Computed values

1. CeYTe₆ in Amm2: r2SCAN+rVV10 formation energy from the elements -1.12 eV atom⁻¹
2. CaYRhPd in P4mm: r²SCAN formation energy from the elements -0.73 eV atom⁻¹
3. Fe₂Pd₈Cu in C2/m: r²SCAN formation energy from the elements -0.13 eV atom⁻¹
4. C26H39Cl2DyN2O4 in C2: r2SCAN+rVV10 formation energy from the elements -0.30 eV atom⁻¹
5. MoSi in Pnma: r²SCAN formation energy from the elements -0.34 eV atom⁻¹
6. Cs₃Ag₂BaBr₉ in P-3m1: r2SCAN+rVV10 formation energy from the elements -1.44 eV atom⁻¹
7. K₃PaGe₂Te₆ in C2/m: r2SCAN+rVV10 formation energy from the elements -0.83 eV atom⁻¹
8. CaLaNi₂As₂ in P-3m1: r²SCAN formation energy from the elements -1.05 eV atom⁻¹